{"compound": "graphite (carbon)", "space_group": "P63/mmc", "system": "P(C) center (site 1 of 2), substitution level 1/36", "method": "PET-OMat-S (machine-learned potential)", "remark": "doubtful: it includes the strain energy of another functional's geometry", "ΔE_sub [eV]": 3.10}
{"compound": "zincblende cadmium telluride", "system": "Bi(Cd) center, substitution level 1/16", "method": "DFT (PBEsol)", "remark": "doubtful: it includes the strain energy of another functional's geometry", "ΔE_sub [eV]": 1.98}
{"compound": "GaAlO3", "space_group": "R32", "system": "Pb substituting for Al, 1 in 8", "method": "PBE+D3(BJ)", "remark": "doubtful: it includes the strain energy of another functional's geometry", "ΔE_sub [eV]": 7.39}
{"compound": "PtCuAl3", "space_group": "P3m1", "system": "Ni substituting for Cu, 1 in 6", "method": "DFT (PBEsol)", "ΔE_sub [eV]": -1.08}
{"compound": "cubic barium tin oxide", "system": "Ti(Sn) center, substitution level 1/8", "method": "DFT (PBEsol)", "ΔE_sub [eV]": -4.56}
{"compound": "Cd2 Mg1 Te4 Zn1", "space_group": "Amm2", "system": "Sb(Te) center (next to 2 Cd, 1 Mg and 1 Zn), substitution level 1/16", "method": "DFT (PBEsol)", "ΔE_sub [eV]": 1.73}
{"compound": "Co2ZrSi2", "space_group": "I4/mmm", "system": "Sb substituting for Si, 1 in 10", "method": "PET-MAD-S 1.6 (machine-learned potential)", "ΔE_sub [eV]": 2.09}
{"compound": "Ca2Be4As3P", "space_group": "P1", "system": "Se substituting for As (site 2 of 3), 1 in 15", "method": "DFT (r2SCAN)", "remark": "doubtful", "ΔE_sub [eV]": 0.06}